## GeSi3 (space group P-4m2), Co on Ge's site, an ordered alloy
DFT-r2SCAN results
remark: this charge state isn't settled; may be far off, from a poor partition
Q_Bader(Co), q = -1: -0.45 e

## C2H5* dissociation to C2H4* and H* on the Co/Si-terminated CoSi(100) surface with 15.4 preadsorbed Si atoms per nm², 1.17 nm² cell
r2SCAN+rVV10//rev-vdW-DF2 results
remark: the same calculation in rev-vdW-DF2 missed its lab check on clean surfaces' barriers; the surface itself rearranges; the energy of spin polarization is rev-vdW-DF2's; the layer rearranges into a higher form than its reference, and a lower one may exist; the slab's lower magnetic state isn't used
change in apparent activation energy relative to the clean surface, both measured from the gas phase: 0.76 eV

## clean Ir(111), N atom (in C6H18N3Sn; bonded to 2 C and Sn, and to Ir of the surface; one of 2 alike) of reacted Sn(NMe2)4 (split into C6H18N3Sn (on Ir) and C2H6N (on Ir)), coverage 0.98 per nm²
PBEsol ΔSCF on r2SCAN+rVV10 geometries results
remark: its lab check passed, but had no case like this; other products may be lower
N 1s core-level binding energy (CLBE, Fermi-level reference, aligned to one measured peak): 398.73 eV

## isolated neutral Tc–Te atom pair, lowest electronic state found, classical scattering by the repulsive part of the potential, by centre-of-mass energy
scalar-relativistic CCSD(T) results
remark: not checked against measurements; less sure, as one determinant describes the pair poorly
diffusion cross section at 100 eV: 5.48 Å²
diffusion cross section at 300 eV: 3.50 Å²
diffusion cross section at 1000 eV: 1.93 Å²
diffusion cross section at 3000 eV: 1.05 Å²

## Al2SiO5 (amorphous), one triplet O2 molecule, at one cell's lowest site, centred 2.53 Å from the nearest atom of the undisturbed glass, closest contact O to O 2.70 Å, at rest
r2SCAN+rVV10 results
remark: a learned potential made the glass; the search can miss sites where the gas takes an electron or reacts
sum of the net Bader charges of the molecule's atoms: -0.05 e
molecular spin population as a fraction of that of the isolated molecule: 0.98
separation of the bonded atoms in the molecule: 1.227 Å
displacement of the most displaced atom of the amorphous host: 0.14 Å
strain energy of the glass network: 0.05 eV

## Y3Ni4B4C3 (space group I4/mmm, no. 139), r2SCAN structure
r2SCAN+SOC + Boltzmann transport with a constant mean free path results
remark: the same calculation in r2SCAN missed its lab check
Hall carrier density at 295 K from the absolute value of the average Hall coefficient: 0.963 ×10²² cm⁻³
295 K Hall mobility per nm of MFP: 3.14 cm²/(V s)

## 4H-silicon carbide, point defect Mo_i, 4H polytype, charge 0
DFT-r2SCAN results
remark: such values missed their lab check; the frozen core may make Si's shifts 10 to 20% too large
initial-state Si 2p core-level binding-energy shift relative to the perfect crystal, averaged over 3 atoms 2.2 Å from the defect center: 0.26 eV
initial-state Si 2p core-level binding-energy shift relative to the perfect crystal, averaged over 3 atoms 2.5 Å from the defect center: 0.18 eV
initial-state Si 2p core-level binding-energy shift relative to the perfect crystal, averaged over 3 atoms 3.7 Å from the defect center: -0.07 eV
initial-state Si 2p BE shift vs. pristine bulk (one atom, 4.0 Å from defect center): -0.19 eV

## an isolated pair of neutral Ti and Pd atoms, lowest electronic state found, relative to the separate atoms
scalar-relativistic CCSD(T) results
remark: not checked against measurements
pair interaction energy at an interatomic distance of 0.7 Å: 543.8 eV
pair interaction energy at an interatomic distance of 0.8 Å: 310.8 eV
pair interaction energy at an interatomic distance of 0.9 Å: 184.5 eV
pair interaction energy at an interatomic distance of 1 Å: 112.6 eV
pair interaction energy at an interatomic distance of 1.1 Å: 69.50 eV
pair interaction energy at an interatomic distance of 1.2 Å: 42.20 eV